Simulation summary

When the band of the rock of CH3 bonded to N (mixed with the umbrella of CH3 bonded to Si; the highest in wavenumber of 4 such; one mode per cell) at the reacting site before the step O-H* + O-SiMe2(NMe2)* → (O)2SiMe2* + HNMe2 (earlier: SiMe2(NMe2)2 binds at O-H and loses NMe2 as HNMe2) on amorphous SiO2 surface model (OH coverage = 4.1 nm⁻²) (A_cell = 1.5 nm²) is calculated with GGA-PBEsol (remark: not checked against measurements; one small patch, and a learned potential made the glass), the IR intensity per cell from the dynamic dipole normal to the surface is 2.0 km/mol.
When the gas-phase reaction Ti(CH3CH(CH3)O)4 → TiH(CH3CH(CH3)O)3 + CH3C(CH3)O is calculated with transition-state theory on r2SCAN-D4//PBE0-D3(BJ) with Lindemann falloff (remark: the same calculation in ωB97M-V missed its lab check on main-group rates; the saddle lies below the separated products), the base-10 logarithm of the reaction rate constant in s⁻¹ at 300 °C in N2 at 100 Pa is -3.8.
When the V_O-2H complex in a-InGaZnO with In:Ga:Zn = 10:1:1 (per-site values, averaged) is calculated with HISS + transition-state theory with r2SCAN prefactors (remark: a learned potential made the glass; not checked against measurements; in r2SCAN it would probably ionise first at some sites; a larger cell would probably lower r2SCAN's barrier at most sites), the log10 hop frequency per second over the lowest barrier taking two H bonded to metals to one H bonded to a metal plus a hydroxyl, charge 0, 100 °C is -8.2, the log10 hop frequency per second over the lowest barrier taking two H bonded to metals to one H bonded to a metal plus a hydroxyl, charge 0, 250 °C is -2.0 and the log10 hop frequency per second over the lowest barrier taking two H bonded to metals to one H bonded to a metal plus a hydroxyl, charge 0, 400 °C is 1.4.
We ran PBE0-D3(BJ)//ωB97X-D3(BJ) on the reaction Ni(CO)2(OH2)(g) + e⁻ → Ni(CO)(OH2)⁻(g) + CO(g) (remark: not checked against measurements) and found that its thermochemical threshold at 0 K is 0.95 eV.